First-principles data

Ca2FeTaO6 (R3) | r2SCAN+U | calculated smallest valence-to-conduction band separation at the same k-point: 2.91 eV
rubidium cyanate (P4mm, no. 99) | HSE06 hybrid DFT | calculated smallest valence-to-conduction band separation at the same k-point: 5.76 eV
LiSr₂Mg₂N₃ (P6₃/mmc, no. 194) | r2SCAN+rVV10 | calculated smallest valence-to-conduction band separation at the same k-point: 1.96 eV
CaZn2P2 (P-3m1) | r2SCANh | calculated smallest valence-to-conduction band separation at the same k-point: 1.96 eV | calculated density: 4.06 g/cm³
Ge₂As₂Te₅ (P3̄m1, no. 164) | HSE06 hybrid DFT | calculated smallest valence-to-conduction band separation at the same k-point: 0.60 eV
Tl₂SnTe₂ (Cm, no. 8) | HSE06 hybrid DFT | calculated smallest valence-to-conduction band separation at the same k-point: 0.78 eV
Na4SrSeI4 (I-4) | HSE06 hybrid DFT | calculated smallest valence-to-conduction band separation at the same k-point: 4.14 eV
CsAg3Se2 (C2/m) | HSE06 hybrid DFT | calculated smallest valence-to-conduction band separation at the same k-point: 1.28 eV
Cs₂PdSb₂ (Cmcm, no. 63) | HSE06 hybrid DFT | calculated smallest valence-to-conduction band separation at the same k-point: 1.48 eV
NaFe(TeO3)2 (P21/c) | r2SCAN meta-GGA | calculated smallest valence-to-conduction band separation at the same k-point: 1.57 eV
sodium metatantalate (R3̄, no. 148) | r2SCAN meta-GGA | calculated smallest valence-to-conduction band separation at the same k-point: 5.28 eV; vs experiment: NaTaO3 (perovskite, Pnma): band gap = 4.0 eV (approximate)
RbCdZrF₇ (Cmcm, no. 63) | r2SCAN meta-GGA | calculated smallest valence-to-conduction band separation at the same k-point: 6.13 eV
YHf₂SbO₈ (P1, no. 1) | HSE06 hybrid DFT | calculated smallest valence-to-conduction band separation at the same k-point: 5.18 eV
CoMnFeRuO₆ (R3, no. 146) | r2SCAN+U | calculated smallest valence-to-conduction band separation at the same k-point: 0.56 eV
CdZnV₄O₈ (I4̄, no. 82) | HSE06 hybrid DFT | calculated smallest valence-to-conduction band separation at the same k-point: 2.97 eV | calculated density: 5.40 g/cm³
K₃AuO₂ (Pnnm, no. 58) | HSE06 hybrid DFT | calculated smallest valence-to-conduction band separation at the same k-point: 3.20 eV | calculated density: 4.23 g/cm³ | formation energy with respect to competing phases: -94 meV/atom